[r²SCAN ΔSCF] GaSb, vacancy on the Sb sublattice adjacent to interstitial H (V_Sb–Hᵢ), charge 0, atom: Sb with 4 Ga at 2.61 to 2.69 Å, 4.4 Å from the defect (remark: such values missed their lab check, which had only other elements; one k-point can split like atoms by about 0.3 eV): Sb 3d XPS chemical shift relative to the defect-free host = 0.13 eV, initial-state Sb 3d binding-energy shift with respect to the pristine crystal = 0.14 eV, final-state relaxation contribution to the Sb 3d BE shift from the perfect-lattice value = -0.01 eV